Calculated properties

Formula & Symmetry & Case & Theory & Shear modulus [GPa] & Young's modulus [GPa] \\
\hline
MnP-type ZrTe & - & - & r²SCAN+rVV10 & 51 & 130 \\
CaMg4O10As2 & #2 & ISPIN = 1 & r²SCAN+U & 34.8 & 87.9 \\
HfNiBi & F-43m & - & r²SCAN & 39 & 105 \\
AsTe & #225 & - & r²SCAN & 23 & 62 \\
RuHo3C4 & #12 & - & r²SCAN & 97 & 244 \\
Zn2SiO4 & R-3 & - & r²SCAN & 36 & 99 \\
CdGe2O5 & P-1 & - & r²SCAN & 64 & 167 \\
α-BaZrP2O8 & - & - & r²SCAN+rVV10 & 37 & 93 \\
orthorhombic FeHoO3 & - & - & r²SCAN+U & 93 & 240 \\
Ti3Zn3O & Fd-3m & - & r²SCAN & 96 & 237 \\
Pd3K2Se4 & #70 & - & r²SCAN+rVV10 & 10 & 28 \\
Ga4Cu4La3 & #71 & - & r²SCAN & 24 & 66 \\
SnPd2As & #14 & - & r²SCAN & 26 & 73 \\
Ru2Ba3O9 & #15 & - & r²SCAN+U & 31 & 80 \\
Pt2MnSi & Cmcm & - & r²SCAN & 65 & 175 \\
NdRhGe3 & I4mm & - & r²SCAN & 48 & 124 \\